Calculated properties

Crystal; Symmetry; Theory; Surface formation energy [J/m²]
Sn2Cd2SbAs3(20-1) surface; C2; r2SCAN+rVV10; 0.7